CoAgAl₃ (P3m1), at the lattice parameters of CoCuAl₃ by PBEsol -> electronic DOS in a window of about ±0.2 eV centered on the Fermi energy 0.245 states/eV per atom
Sc₂BC₂ (I4/mmm) by r²SCAN+rVV10 -> electronic DOS in a window of about ±0.2 eV centered on the Fermi energy 0.347 states/eV per atom
AlCoCu₂ (P4mm) by PBEsol -> electronic DOS in a window of about ±0.2 eV centered on the Fermi energy 0.506 states/eV per atom, average Fermi velocity 3.618 10⁵ m/s, spin polarization ratio near the Fermi energy 11.22 %, modulus of rigidity (Hill average) 53.89 GPa, Hill-averaged Young's modulus 146.4 GPa, C11 186.8 GPa
gamma-molybdenum monocarbide (P6̄m2), at p = 15 GPa by PBEsol -> electronic DOS in a window of about ±0.2 eV centered on the Fermi energy 0.201 states/eV per atom, average Fermi velocity 5.945 10⁵ m/s, polarization-averaged intraband plasma energy 4.451 eV, Drude ħω_p (ab-plane component) 4.609 eV, intraband plasma frequency ω_p (E ∥ c) 4.119 eV, orientationally averaged ρλ figure of merit 15.67 10⁻¹⁶ Ω m²
InAuCuSb (P3m1) by PBEsol -> electronic DOS in a window of about ±0.2 eV centered on the Fermi energy 0.309 states/eV per atom, average Fermi velocity 9.982 10⁵ m/s, modulus of rigidity (Hill average) 33.24 GPa, Hill-averaged Young's modulus 89.26 GPa, C11 126.3 GPa, C12 83.23 GPa
AlRhCu₆ (P6̄m2) by r²SCAN -> electronic DOS in a window of about ±0.2 eV centered on the Fermi energy 0.349 states/eV per atom
AlB2-type YB2 (P6/mmm), -2.4% biaxial strain in the (0001) plane by PBEsol -> electronic DOS in a window of about ±0.2 eV centered on the Fermi energy 0.360 states/eV per atom, average Fermi velocity 5.891 10⁵ m/s, polarization-averaged intraband plasma energy 5.546 eV, Drude ħω_p (ab-plane component) 5.854 eV, intraband plasma frequency ω_p (E ∥ c) 4.871 eV, orientationally averaged ρλ figure of merit 10.19 10⁻¹⁶ Ω m²
γ-VH2 (Fm-3m), -0.5% biaxial strain in the (001) plane by PBE -> electronic DOS in a window of about ±0.2 eV centered on the Fermi energy 0.481 states/eV per atom, average Fermi velocity 3.387 10⁵ m/s, polarization-averaged intraband plasma energy 5.009 eV, Drude ħω_p (ab-plane component) 4.987 eV, intraband plasma frequency ω_p (E ∥ c) 5.053 eV, orientationally averaged ρλ figure of merit 7.173 10⁻¹⁶ Ω m²
CaBa₃ (Pm3̄m) by PBEsol -> electronic DOS in a window of about ±0.2 eV centered on the Fermi energy 1.940 states/eV per atom, C11 8.56 GPa, C12 9.90 GPa, C44 9.79 GPa
diamond cubic elemental tin, +2% strain along the [111] axis, no transverse cell relaxation by PW91+SOC -> electronic DOS in a window of about ±0.2 eV centered on the Fermi energy 0.078 states/eV per atom
LaIrSi₃ (I4mm) by r²SCAN+rVV10 -> electronic DOS in a window of about ±0.2 eV centered on the Fermi energy 0.300 states/eV per atom
IrPt (P6̄m2) by PBE -> electronic DOS in a window of about ±0.2 eV centered on the Fermi energy 1.675 states/eV per atom, average Fermi velocity 3.380 10⁵ m/s
NaAg₂ (Fd3̄m) by r²SCAN -> electronic DOS in a window of about ±0.2 eV centered on the Fermi energy 0.269 states/eV per atom, polarization-averaged intraband plasma energy 6.197 eV, orientationally averaged ρλ figure of merit 13.49 10⁻¹⁶ Ω m²
HfNb₃N₄ (P6̄m2) by PBEsol -> electronic DOS in a window of about ±0.2 eV centered on the Fermi energy 0.187 states/eV per atom, modulus of rigidity (Hill average) 199.2 GPa, Hill-averaged Young's modulus 495.8 GPa, C11 601.1 GPa, C12 197.9 GPa, C13 165.3 GPa
Ti2AlN (P63/mmc), -1% biaxial strain in the (0001) plane by PBEsol -> electronic DOS in a window of about ±0.2 eV centered on the Fermi energy 0.455 states/eV per atom, energy relative to the unstrained structure 2.920 meV atom⁻¹, mean in-plane stress σ_∥ (positive = tensile) -3.615 GPa
B2 RhIn by LDA -> electronic DOS in a window of about ±0.2 eV centered on the Fermi energy 0.620 states/eV per atom, average Fermi velocity 3.996 10⁵ m/s